{"compound": "RhGa4Al", "space_group": "I4/mcm, tetragonal", "method": "PBEsol", "density of states within about 0.4 eV of the Fermi energy [states/eV per atom]": 0.385}